Computed values

With r²SCAN, we obtain for cleavage along the (111) plane of BAs (space group #216) (complementary B- and As-terminated surfaces, initial interplanar distance 2.07 Å at the cleavage plane) (remark: on a k-mesh that may miss the band edges) a calculated E_g with the two halves rigidly pulled apart by 0.15 Å of 1.37 eV, a calculated E_g with the two halves rigidly pulled apart by 0.3 Å of 1.34 eV, a calculated E_g with the two halves rigidly pulled apart by 0.45 Å of 1.28 eV, a calculated E_g with the two halves rigidly pulled apart by 0.54 Å of 1.24 eV, a calculated E_g with the two halves rigidly pulled apart by 0.6 Å of 1.18 eV and a calculated E_g with the two halves rigidly pulled apart by 0.8 Å of 0.95 eV. Calculations on an O atom (bonded to C and Si; one of 2 alike) of intact adsorbed Si(OEt)4 on clean (0001) surface of β-Si₃N₄ (coverage 0.67 × 10¹⁴ cm⁻²) with r2SCAN ΔSCF on r2SCAN+rVV10 geometries (remark: not checked against measurements; the surface is metastable, as it has a lower form; partly dissociated, with a bond stretched by over 18%) yield an O 1s CLS (ref. O bonded to C and Si in Si(OEt)4 gas) of 0.26 eV, an initial-state part of the O 1s shift (relative to O bonded to C and Si in gaseous Si(OEt)4) of 1.33 eV and a final-state (screening) part of the O 1s shift (relative to O bonded to C and Si in gaseous Si(OEt)4) of -1.07 eV. With DD-r2SCAN + one-dimensional multiphonon theory with HSE06 coupling, we obtain for a Li–F defect pair (Li_{Zn}–Fᵢ) in InGaZnO₄ (space group #10) (ordered cations, spin moment of 3 μB in the +1 charge state and 2 μB in the 0 charge state, with the 0 state in a metastable geometry) (remark: the same atoms are lower as another defect; from an extrapolated curve; other routes probably dominate; such values missed their lab check badly, and real capture can be far faster) a direct multiphonon electron capture cross-section at 300 K, charge state +1 of 2.1e-21 cm². Calculations on the reaction HfF₄(gas) + 2 Si₂H₆(gas) ⟶ HfSi₂(solid) + 2 SiF₂(gas) + 6 H₂(gas) with optB88-vdW//rev-vdW-DF2 (remark: this method missed its lab check, putting depositions too far uphill) yield an electronic contribution to the reaction energy of 2.25 eV, a reaction free energy ΔG(T = 200 °C, p_i = 1 bar for each gas) of -0.65 eV, a reaction free energy ΔG(T = 300 °C, p_i = 1 bar for each gas) of -1.20 eV and a reaction free energy ΔG(T = 400 °C, p_i = 1 bar for each gas) of -1.75 eV. With r2SCAN+rVV10, we obtain for a surface Al atom (bonded to 9 Al, and to B of the adsorbate; 0.1 Å above the adsorbate-free surface's top heavy atom) beside the adsorbed product of the step BH3 → BH2* + H* on uncovered (111) face of aluminum (coverage 0.91 × 10¹⁴ cm⁻²) (remark: the product may have lower forms) a minimum bond distance r_min(Al–Al) of 2.73 Å, a longest Al-Al bond distance of 2.95 Å and a surface–adsorbate Al–B bond length of 2.15 Å. With one-shot HSE06 on r2SCAN+rVV10 orbitals and geometries, we obtain for a freestanding ZrO₂ membrane with (011) faces and 10 cation layers, derived from the polar oIII polymorph (Pca2_1) (polar axis [001], no adsorbates) (remark: not checked against measurements) a bulk energy of the parent phase with respect to monoclinic P21/c bulk of 62.4 meV per cation. Calculations on the adsorbed product of the step O-H* + AlMe2Cl → O-AlMeCl* + CH4 on hydroxylated monoclinic HfO₂(001) surface (7.6 bridging OH/nm²) (coverage 0.95 × 10¹⁴ cm⁻²) with r2SCAN on r2SCAN+rVV10 geometries (remark: the product may have lower forms) yield a ΔE_vac relative to the adsorbate-free surface of 0.40 eV. Calculations on the gas-phase ion-pair formation e⁻ + Sb(NMe2) → Sb⁻ + NMe2⁺ (rearranged) + e⁻ with r2SCAN-D4//ωB97X-D3(BJ) (remark: not checked against measurements; a ground state's spin is unsure) yield a thermochemical reaction threshold ΔE(0 K) of 6.69 eV. With r2SCAN+rVV10, we obtain for an orthorhombic (Pca2_1) Hf₀.₅Zr₀.₅O₂(001) ferroelectric capacitor with Mo(110) electrodes at zero bias (8 cation planes thick, ordered alloy, bcc Mo strained to fit the film, abrupt single-domain model, polarization counted from cubic fluorite, with Al in place of the metal of the electrode's first plane at its top interface, polarized away from the top interface, planes counted from the interface that the polarization points away from) (remark: not checked against measurements; an electrode reconstructed) a mean Bader charge per cation in cation plane 1 of 2.43 e, a mean Bader charge per cation in cation plane 2 of 2.67 e, a mean Bader charge per cation in cation plane 3 of 2.67 e, a mean Bader charge per cation in cation plane 4 of 2.67 e, a mean Bader charge per cation in cation plane 5 of 2.67 e and a mean Bader charge per cation in cation plane 6 of 2.67 e. Calculations on the reaction Si2H6* → 2 SiH3* on Ru/Si-terminated CsCl-type RuSi(110) precovered with 3.1 PF3 per nm² (A = 0.97 nm²) with harmonic transition-state theory on optB88-vdW//rev-vdW-DF2 (remark: the same calculation in rev-vdW-DF2 missed its lab check on clean surfaces' barriers; the barrier may be too low, as DFT didn't follow the whole path) yield a log10 k_b (s⁻¹ per site, unit coverages) at 300 °C of 0.9 and a base-10 logarithm of the reaction probability per incident gas molecule at 300 °C, if not blocked by the layer of 0.0. With r2SCAN+rVV10//rev-vdW-DF2, we obtain for HCOOH(ads) on Ru(0001) precovered with cyclopentadienyl (Cp) groups at 1.3 per nm² (A = 1.59 nm²) (remark: the same calculation in rev-vdW-DF2 missed its lab check on clean surfaces; the clean surface's cell may differ in width) an adsorption energy relative to that on the clean surface (positive = destabilized) of 0.01 eV. Calculations on Fe migration by the interstitial mechanism in Ti (space group P63/mmc) with PBEsol on r2SCAN geometries (remark: not checked against measurements; activation energies built on it missed their lab check) yield a migration energy along [001] of 0.13 eV and an E_m (3D), upper bound of 0.37 eV.